At the r2SCAN level, CdSnYb (#189) shows a C<sub>11</sub> of 87.6 GPa, a C<sub>12</sub> of 32.0 GPa, a C<sub>13</sub> of 36.4 GPa, a C<sub>33</sub> of 90.7 GPa and a C<sub>44</sub> of 37.3 GPa.
According to r2SCAN, F<sub>6</sub>PdSe (#148) has an electron occupation of the 4d subshell per palladium atom of 8.2, a Pd 4d-band center vs. VBM (occupied states) of -1.90 eV, an electron occupation of the 4p subshell per selenium atom of 1.6, a Se 4p-band center vs. VBM (occupied states) of -7.34 eV, an electron occupation of the 2p subshell per fluorine atom of 5.5 and a F 2p-band center vs. VBM (occupied states) of -4.20 eV.